Simulation summary

monoclinic MnBiCa₂O₆ in P2₁/m by r2SCAN+U => effective mass of electrons 1.40 m₀
monoclinic Cr₂Si₂O₇ in C2/m by r2SCAN+U => effective mass of electrons 2.90 m₀
monoclinic Ba₆As₃P in P2₁/c by r2SCAN+rVV10 => effective mass of electrons 0.29 m₀
rhombohedral AgCs₅As₂ in R3̄m by r2SCAN+rVV10 => effective mass of electrons 0.53 m₀